Simulation summary

calcium orthostannate (Pbam), wavelength: 193, thickness: 2000, diameter: 50, bias: 3, gap: HSE06, bands: semilocal, shift: 1.24 by HSE06, with r²SCAN's spin-orbit correction and a shift set by hand (remark: with an input set by hand) => calculated band gap energy Eg of the photodiode material 5.74 eV